Calculated properties

Calculations on the (1 0 0) Ga₂ZnTi₅ surface in I4/mmm, no. 139 (7.9 Å thin film) with HISS yield a calculated band-gap energy of 0.00 eV.
With DFT-HSE06, we obtain for a (100) film of Sc2ZrIn (about 13 Å thick ({110} on the underlying tetragonal axes), with Ti for the outermost Sc) a calculated band-gap energy of 0.00 eV.
Calculations on the (1 0 0) HgNaRb₂F₆ surface in I4/m, no. 87 (9.2 Å thin film) with DFT-HSE06 yield a calculated band-gap energy of 0.00 eV.
With DFT-HSE06, we obtain for Al2CS in I-42d a calculated band-gap energy of 2.52 eV.
With DFT-HSE06, we obtain for AlBNSb in P3m1, no. 156 a calculated band-gap energy of 0.00 eV.
With DFT-HSE06, we obtain for SrZn in Pnma a calculated band-gap energy of 0.00 eV.
With HISS, we obtain for the (0 0 1) PtRu₆Nb₅ surface in Immm, no. 71 (6.3 Å thin film) a calculated band-gap energy of 0.00 eV.
With DFT-HSE06, we obtain for Sc4AlBiN2 in Amm2 a calculated band-gap energy of 0.00 eV.
Calculations on the (1 1 0) GaReSi surface in P4/nmm, no. 129 (11.2 Å thin film) with HSEsol yield a calculated band-gap energy of 0.00 eV.
Calculations on the (101) surface of La4PdNi in P4/mcc (4.7 Å film) with DFT-HSE06 yield a calculated band-gap energy of 0.00 eV.
Calculations on the (10-10) surface of La4Au2Ag3 in P-3m1 (8.8 Å film) with DFT-PBEsol yield a calculated band-gap energy of 0.00 eV.
With DFT-r2SCAN, we obtain for the (1 1 0) Cd₂OTe surface in I4̄2d, no. 122 (4.1 Å thin film) a calculated band-gap energy of 2.23 eV.
Calculations on Hf5ScRu4Ni2 in I4/mmm with DFT-HSE06 yield a calculated band-gap energy of 0.00 eV.
With HSEsol, we obtain for the (1 1 0) Al₃PAsSb surface in C222₁, no. 20 (11.0 Å thin film) a calculated band-gap energy of 0.56 eV.
Calculations on the (101̄0) Sn₆MgBa₂ surface in P3̄m1, no. 164 (18.0 Å thin film) with DFT-HSE06 yield a calculated band-gap energy of 0.00 eV.
With HSE06+D3, we obtain for an ultrathin sheet of ordered In₀.₅Ga₀.₅Te in P3̄m1, no. 164 (1L) a calculated band-gap energy of 2.08 eV.
With DFT-HSE06, we obtain for RbAgCl3 in C2/c a calculated band-gap energy of 0.00 eV.
Calculations on the (1 0 0) V₂ZrCaO₈ surface in I4̄m2, no. 119 (10.5 Å thin film) with DFT-HSE06 yield a calculated band-gap energy of 4.05 eV.
With DFT-r2SCAN, we obtain for the (0 0 1) GaPd₅Pt₆ surface in Immm, no. 71 (5.8 Å thin film) a calculated band-gap energy of 0.00 eV.
Calculations on the (100) surface of Fe5Ga in C2/m (13.8 Å film) with DFT-HSE06 yield a calculated band-gap energy of 0.00 eV.
Calculations on the (1 1 0) ZnRh₂B surface in Cmcm, no. 63 (8.4 Å thin film) with DFT-HSE06 yield a calculated band-gap energy of 0.00 eV.
Calculations on Au₄LaBa in I4̄m2, no. 119 with HISS yield a calculated band-gap energy of 0.00 eV.
With OFR2, we obtain for SnTe3 in P4/nmm a calculated band-gap energy of 0.00 eV.
With DFT-HSE06, we obtain for ScGdGe in I4/mmm, no. 139 a calculated band-gap energy of 0.00 eV.